Zn(CN)2 in P-43m; r2SCANh; calculated smallest direct gap 7.52 eV; density ρ 1.91 g/cm^3; energy above the lowest-energy combination of other phases 286 meV/atom [lab value: density 1.852 g/cm³ (C3, cubic)]
AsTeCl in Amm2; HSE06; calculated smallest direct gap 1.88 eV